First-principles data

## MoSTe [R3m, No. 160], at a temperature of 600 K
r2SCAN+rVV10 results
force from third-order IFCs as % of that from second-order IFCs at classical thermal displacements: 18
percentage contribution of four-phonon processes to the scattering of heat-carrying phonons: 5
Wigner coherence term as a percentage of total κL: 0.00

## alpha-O3Rh2, at a temperature of 600 K
r2SCAN results
force from third-order IFCs as % of that from second-order IFCs at classical thermal displacements: 16
percentage contribution of four-phonon processes to the scattering of heat-carrying phonons: 5
Wigner coherence term as a percentage of total κL: 1